SiOCH, modeled as methylated amorphous SiO$_2$ with 2.8 Si-CH$_3$ and 1.4 OH per nm², reaction Ru(tmm)(CO)3 → Ru(tmm)(CO)2* + CO (Ru(tmm)(CO)3 = tricarbonyl(trimethylenemethane)ruthenium) at a full inhibitor layer of HCOOH (bound by HCOOH + OH* → CHO2* + H2O; 1.4 per nm²), supercell area of 1.45 nm² by ωB97M-V//r²SCAN+rVV10 (remark: not checked against measurements; an unconfirmed saddle; one patch of a glass that a learned potential made; the slab may have a lower form) => transition-state energy (relative to the separated reactants) 1.06 eV, activation barrier (from the adsorbed state) 1.63 eV, shift of the transition-state energy by the inhibitor (inhibited less uninhibited surface, each at its best site) -0.05 eV
a-HfO$_2$ slab with 6.7 surface OH per nm², reaction Hf(NO3)4 → Hf(NO3)3* + NO3*, supercell area of 1.19 nm² by ωB97M-V//r²SCAN+rVV10 (remark: r2SCAN+rVV10 missed its lab check on barriers; a higher saddle may lie on the way; one patch of a glass that a learned potential made) => transition-state energy (relative to the separated reactants) -2.37 eV
a-Al$_2$O$_3$ slab with 7.2 surface OH per nm², reaction Mo(CO)6 → Mo(CO)5* + CO at a full inhibitor layer of hexafluoroacetylacetone (enol) (bound by Hhfac + OH* → C5HO2F6* + H2O; 2.7 per nm²), less one molecule per cell,, supercell area of 1.11 nm² by HSE06-D3(BJ)//r²SCAN+rVV10 (remark: not checked against measurements; an unconfirmed saddle; one patch of a glass that a learned potential made; the slab has a lower form) => transition-state energy (relative to the separated reactants) 1.62 eV, activation barrier (from the adsorbed state) 2.01 eV
amorphous Si3N4 with 4.3 NH2 and 4.3 NH per nm², reaction [C2H3O2]* + RuCp2 → C5H5* + [C2H3O2]Ru(C5H5) (RuCp2 = bis(cyclopentadienyl)ruthenium) at a full inhibitor layer of acetic acid (bound by AcOH + NH2* → C2H3O2* + NH3; 4.3 per nm²), 1.16 nm² cell by ωB97M-V//r²SCAN+rVV10 (remark: not checked against measurements; from a constrained structure, not a true saddle; its edge-sharing tetrahedra may be unusually reactive; one patch of a glass that a learned potential made; the slab has a lower form) => transition-state energy (relative to the separated reactants) 4.05 eV, activation barrier (from the adsorbed state) 4.91 eV
bare W(110), reaction AlCl3 → AlCl2* + Cl* at a full inhibitor layer of aniline (bound by aniline → C6H6N* + ½ H2; 2.0 per nm²), less one molecule per cell,, 1.48 nm² cell by r²SCAN+rVV10 (remark: not checked against measurements) => transition-state energy (relative to the separated reactants) -3.06 eV, activation barrier (from the adsorbed state) 0.04 eV, reaction energy (from the separated reactants to the adsorbed products) -3.35 eV
bare Cu(111), reaction [CHO2]* + HfCp(NMe2)3 → NMe2* + [CHO2]Hf(C5H5)(NMe2)2* (HfCp(NMe2)3 = (cyclopentadienyl)tris(dimethylamido)hafnium) at a full inhibitor layer of HCOOH (bound by HCOOH → CHO2* + ½ H2; 6.7 per nm²), 1.48 nm² cell by rev-vdW-DF2//r²SCAN+rVV10 (remark: not checked against measurements; a lower path may exist; a surface atom is drawn up, over an unknown barrier; an unconfirmed saddle) => transition-state energy (relative to the separated reactants) 0.82 eV, activation barrier (from the adsorbed state) 1.66 eV
bare Ru(0001), reaction Hf(NO3)4 → Hf(NO3)4* (between the inhibitors) at a full inhibitor layer of (dimethylamino)trimethylsilane (bound by SiMe3(NMe2) → SiC5H14N* + ½ H2; 1.9 per nm²), 1.57 nm² cell by rev-vdW-DF2//r²SCAN+rVV10 (remark: not checked against measurements; the inhibitors move aside, over an unknown barrier; the top may be a constrained point on the way into the layer) => transition-state energy (relative to the separated reactants) -1.05 eV
clean Mo(110) surface, reaction Ta(NMe2)5 → TaC8H23N4* + C2H6N* + H* (in which further bonds part too; Ta(NMe2)5 = pentakis(dimethylamido)tantalum), supercell area of 1.12 nm² by rev-vdW-DF2//r²SCAN+rVV10 (remark: r2SCAN+rVV10 missed its lab check on barriers; a lower path may exist; other bonds change too) => transition-state energy (relative to the separated reactants) -1.84 eV